[Au(C3H4N2)2]+ in aqueous media, linear, singlet, ligand bound by 2 ring N, protonated at ring N ×2; ligand, in any protonation state: pyrazole by B3LYP-D4/C-PCM with no outer waters → bond length from Au to the ligand's ring N 2.026 Å